Simulation summary

With r2SCAN+rVV10, we obtain for interstitial K in Mg3CdTe4 [P-43m] (an ordered alloy) (remark: the guest may have taken a host atom's site; this charge state isn't settled) a net atomic charge of K from Bader analysis, defect charge state -1 of 0.74 e.